Simulation summary

At the r2SCAN level, TiSi3C4 [Pmm2] (under biaxial strain of -0.5% in the (001) plane) (remark: without LO-TO splitting) shows a highest-frequency Γ mode without LO–TO splitting of 847 cm⁻¹.